Compound & System & Theory & Remark & Result \\
\hline
clean copper (111) surface & ordered monolayer of the carboxylic acid C12H25NO2 (R-COOH → RCOO* + ½ H2, R = 11-aminoundecyl), grafting density 3.64 molecules/nm², 1 per simulation cell & optB88-vdW on rev-vdW-DF2 geometries & not checked against measurements & monolayer formation energy per molecule from the uncoated substrate and the vapor (negative values favorable) -2.01 eV \\
clean monoclinic HfO$_2$(001) & ordered monolayer of the phosphonic acid C18H39O3P (R-PO(OH)2 → RPO3H* + H*, R = octadecyl, H* on a surface anion), grafting density 3.79 molecules/nm², 1 per simulation cell & BEEF-vdW on rev-vdW-DF2 geometries & not checked against measurements & monolayer formation energy per molecule from the uncoated substrate and the vapor (negative values favorable) -3.76 eV \\
bare Ru(0001) & ordered monolayer of the carboxylic acid C12H24O2 (R-COOH → RCOO* + ½ H2, R = undecyl), 3.97 molecules per nm², 1 per cell & rev-vdW-DF2 & not checked against measurements & monolayer formation energy per molecule from the uncoated substrate and the vapor (negative values favorable) -2.14 eV; area-normalised energy of reaction between the uncoated substrate and the vapour (negative when exothermic) -8.5 eV/nm²; work function of the bare surface 5.34 eV \\
clean cobalt (0001) surface & ordered monolayer of the alcohol C8H18O (R-OH → RO* + ½ H2, R = octyl), grafting density 4.76 molecules/nm², 1 per simulation cell & rev-vdW-DF2 & not checked against measurements & monolayer formation energy per molecule from the uncoated substrate and the vapor (negative values favorable) -1.35 eV; area-normalised energy of reaction between the uncoated substrate and the vapour (negative when exothermic) -6.4 eV/nm²; work function of the bare surface 5.23 eV \\